| Crystal | Space group | System | Theory | Remark | Result | lab value |
|---|---|---|---|---|---|---|
| Tm3Fe2Ge3 (thulium iron germanide) | Cmcm | - | PBE | - | a 4.148 Å; length of lattice vector b 10.53 Å; c 13.70 Å | - |
| PbSiP2 | P3m1 | +1.6% biaxial strain in the (0001) plane | GW (G0W0 from PBE) | - | theoretical Eg (direct) 1.232 eV | - |
| PbSe | F-43m | - | PBE | doubtful: the cell is unstable against strain in DFT | elastic constant C11 33.16 GPa; elastic constant C12 29.91 GPa; elastic constant C44 -5.79 GPa | - |
| B2 CsBr | - | -1.2% biaxial strain in the (110) plane | PET-OMAD-S (machine-learned potential) | - | volume per atom 37.5 Å3/atom | - |
| ordered Ta0.5Nb0.5Sb | C2 | - | PBE | - | mean bond length between the Sb site and its 6 nearest neighbours 2.812 Å | - |
| ordered Mg0.25Zn0.75O | Cm | +1% uniaxial strain along [001] | PBE+D3(BJ) | - | conduction-band effective mass 0.21 m₀ | - |
| CuBiSCl2 | Cmcm | - | PBE | - | wavenumber of the lowest-lying optical phonon at the Brillouin zone centre (negative if imaginary) -30.36 cm-1 | - |
| Hg3STe2 | P3m1 | -0.75% uniaxial strain along [0001] | PBE+D3 | without LO-TO splitting | ω_max(Γ) 235 cm-1 | - |
| WSTe | P-6m2 | +3.6% uniaxial strain along [11-20], other dimensions held | LDA | doubtful: it includes the strain energy of another functional's geometry | strain energy per atom 19.36 meV atom⁻¹ | - |
| ordered W0.5Mo0.5O3 | Fm-3m | - | PET-OMat-S (machine-learned potential) | - | volume per atom 14.1 Å3/atom | - |
| Li2TaNbO6 | R-3 | - | PBEsol | - | a 5.155 Å; c 13.70 Å; volumetric mass density 6.064 g cm⁻³; nearest-neighbor distance averaged over all atoms 1.979 Å | - |
| AgAl5S8 (silver aluminum sulfide) | F-43m | at 6 GPa | optB88-vdW | - | conduction-band effective mass 0.25 m₀ | - |
| SnWO5 | Amm2 | -2% biaxial strain in the (010) plane | MACE-MPA-0 (machine-learned potential) | - | strain energy per atom 15.28 meV atom⁻¹; average in-plane stress (tensile positive) -8.841 GPa | - |
| Mg2CdIn2SiO8 | Cm | -0.8% biaxial strain in the (001) plane | PBE | - | strain energy per atom 1.025 meV atom⁻¹; average in-plane stress (tensile positive) -1.640 GPa | - |
| GaTaO4 (gallium tantalum oxide) | Cmc2_1 | +1% biaxial strain in the (010) plane | PBE | - | volume per atom 13.1 Å3/atom | - |
| maricite NaMnPO4 | Pnma | -1.5% biaxial strain in the (100) plane, other dimensions held | PBEsol | not the ground state | largest local spin magnetic moment μ_spin 4.050 μB; strain energy per atom 3.488 meV atom⁻¹; average in-plane stress (tensile positive) -3.279 GPa | - |
| Au3Ag3Sn2 intermetallic | Pmm2 | - | PBEsol | - | volume per atom 18.9 Å3/atom | - |
| V2TaCrC4 | C2/m | on the lattice of V2TaMoC4 | PBEsol | - | net magnetization 0.16 μ_B/atom | - |
| ordered Ge0.875Si0.125 | P3m1 | +1% biaxial strain in the (0001) plane | PBEsol | - | wavenumber of the lowest-lying optical phonon at the Brillouin zone centre (negative if imaginary) 48.53 cm-1 | - |
| AuCu3-type Pd3Sc | - | - | PET-OMat-S (machine-learned potential) | - | arithmetic mean of the Voigt and Reuss shear moduli 51.60 GPa; Hill Young's modulus EH 138.0 GPa; elastic constant C11 177.7 GPa; elastic constant C12 122.8 GPa; elastic constant C44 78.68 GPa; Hill-averaged Poisson ratio 0.337 | - |
| CaRhO3 (calcium rhodium oxide) | Cmcm | - | r2SCAN | - | volume per atom 11.1 Å3/atom | - |
| Ga3PAs2 | P3m1 | P3m1 order with 33% unlike pairs | PBEsol | - | volume per atom 21.8 Å3/atom | - |
| MgFBr | P6_3/mmc | +2.4% uniaxial strain along [1-100] | LAK | - | harmonic average of the effective mass of holes over crystal directions 1.584 m₀; strain energy per atom 0.213 meV atom⁻¹; uniaxial normal stress (compression negative) 0.125 GPa | - |
| GaSb-I | - | - | r2SCAN | - | theoretical Eg (direct) 0.389 eV | band gap 0.73 eV (zincblende, 300 K) |